compound, symmetry, system, expt., method, remark, result
orthorhombic Mo2IrPt5, Amm2, -, -, DFT (PBEsol), -, density of electronic states g(E) within roughly 0.4 eV on either side of the Fermi level 0.916 states/eV per atom
tetragonal Ni3HgAl2, P4/mmm, -, -, r2SCAN meta-GGA, -, density of electronic states g(E) within roughly 0.4 eV on either side of the Fermi level 0.460 states/eV per atom
hexagonal TaMoC2, P-6m2, "m/n superlattice, m = 1, n = 1", -, r2SCAN meta-GGA, -, density of electronic states g(E) within roughly 0.4 eV on either side of the Fermi level 0.502 states/eV per atom
rhombohedral SrNiAu2, R3m, -, -, r2SCAN meta-GGA, "doubtful: the average over energy may be far from the value at the Fermi level itself, and can even change the other way", density of electronic states g(E) within roughly 0.4 eV on either side of the Fermi level 0.585 states/eV per atom
monoclinic BaSrO8, P2/m, "m/n superlattice, m = 2, n = 2", -, DFT (PBEsol), "doubtful: the cells may differ in a second way, such as a distortion that only some of them made, so their differences needn't come from the stated change", density of electronic states g(E) within roughly 0.4 eV on either side of the Fermi level 0.780 states/eV per atom
tetragonal Mn2Co4SiGe, P4/nmm, "m/n superlattice, m = 2, n = 2", -, DFT (PBEsol), -, density of electronic states g(E) within roughly 0.4 eV on either side of the Fermi level 0.397 states/eV per atom; spin polarization near the Fermi level 57.91 %; largest local magnetic moment (spin contribution) 3.032 μ_B; magnetocrystalline anisotropy per atom (positive favours an easy axis over an easy plane) 0.001 meV atom⁻¹; magnetocrystalline anisotropy energy density (positive for an easy axis) 0.020 MJ/m³; local orbital moment on the most magnetic species 0.014 μ_B
Hf2Zr2RuRh3, Amm2, 1 + 1 superlattice, -, DFT-LDA, -, density of electronic states g(E) within roughly 0.4 eV on either side of the Fermi level 0.491 states/eV per atom
orthorhombic TaNiPt, Amm2, "m/n superlattice, m = 1, n = 1", -, MS2, -, density of electronic states g(E) within roughly 0.4 eV on either side of the Fermi level 0.458 states/eV per atom
Pd6AlIn, Fm-3m, 1 + 1 superlattice, -, r2SCAN+rVV10, -, density of electronic states g(E) within roughly 0.4 eV on either side of the Fermi level 0.716 states/eV per atom
tetragonal Nb6InSn, P-4m2, "m/n superlattice, m = 2, n = 2", -, r2SCAN meta-GGA, "doubtful: the average over energy may be far from the value at the Fermi level itself, and can even change the other way", density of electronic states g(E) within roughly 0.4 eV on either side of the Fermi level 1.170 states/eV per atom
tetragonal TaTiW2, P4/mmm, "m/n superlattice, m = 1, n = 1", -, r2SCAN meta-GGA, -, density of electronic states g(E) within roughly 0.4 eV on either side of the Fermi level 1.143 states/eV per atom
CaCu2Sn2, C2/m, -, -, DFT (PBEsol), -, density of electronic states g(E) within roughly 0.4 eV on either side of the Fermi level 0.359 states/eV per atom
B2 MgY, Pm-3m, -, -, TM, -, density of electronic states g(E) within roughly 0.4 eV on either side of the Fermi level 1.054 states/eV per atom
cubic Mo6MgCd, Pm-3, "m/n superlattice, m = 1, n = 1", -, DFT-LDA, "doubtful: the average over energy may be far from the value at the Fermi level itself, and can even change the other way", density of electronic states g(E) within roughly 0.4 eV on either side of the Fermi level 0.622 states/eV per atom
orthorhombic Ni2ZnHgGa2, Pmmm, "m/n superlattice, m = 1, n = 1", -, r2SCAN+rVV10, "doubtful: the average over energy may be far from the value at the Fermi level itself, and can even change the other way", density of electronic states g(E) within roughly 0.4 eV on either side of the Fermi level 0.388 states/eV per atom
Ca2Ir2In, Immm, -, -, vdW-DF-C09, -, density of electronic states g(E) within roughly 0.4 eV on either side of the Fermi level 0.498 states/eV per atom
CoNi, P4/nmm, 4 + 4 superlattice, "CoNi (Fm-3m): ordered moment = 1.8 μB (for Co, neutron diffraction)", LDA (VWN), -, density of electronic states g(E) within roughly 0.4 eV on either side of the Fermi level 1.333 states/eV per atom; spin polarization near the Fermi level -53.77 %; largest local magnetic moment (spin contribution) 1.628 μ_B
rhombohedral CuCrTe2, R-3m, -, -, DFT-LDA, -, density of electronic states g(E) within roughly 0.4 eV on either side of the Fermi level 0.219 states/eV per atom; spin polarization near the Fermi level 72.84 %; largest local magnetic moment (spin contribution) 3.088 μ_B
rhombohedral Mg2CoZn3, R-3m, -, -, optPBE-vdW, -, density of electronic states g(E) within roughly 0.4 eV on either side of the Fermi level 0.471 states/eV per atom
tetragonal MoFePt2, P4/mmm, -, -, HISS, -, density of electronic states g(E) within roughly 0.4 eV on either side of the Fermi level 0.319 states/eV per atom; spin polarization near the Fermi level -11.45 %; largest local magnetic moment (spin contribution) 3.433 μ_B
rhombohedral tantalum diselenide (TaSe2), R-3m, -, -, HSE06+D3(BJ), -, density of electronic states g(E) within roughly 0.4 eV on either side of the Fermi level 0.381 states/eV per atom
tetragonal Ti2CuAl2, I4mm, -, -, DFT (PBEsol), -, density of electronic states g(E) within roughly 0.4 eV on either side of the Fermi level 0.699 states/eV per atom
tetragonal CuCd5, P4/mmm, -, -, r2SCAN meta-GGA, -, density of electronic states g(E) within roughly 0.4 eV on either side of the Fermi level 0.344 states/eV per atom
cubic Mo3Cd, Pm-3n, -, -, DFT-LDA, "doubtful: the average over energy may be far from the value at the Fermi level itself, and can even change the other way", density of electronic states g(E) within roughly 0.4 eV on either side of the Fermi level 0.652 states/eV per atom